First-principles data

ordered BeZnTe0.5S1.5 in Pm, No. 6 by LDA (remark: doubtful: it includes the strain energy of another functional's geometry) → energy of mixing from BeZnTe2 and BeZnS2 in the Pmn21 structure 45.41 meV/atom